1. ordered Sn$_{0.5}$Si$_{0.5}$O$_2$ (#5): optB88-vdW electron effective mass m* 0.62 m_0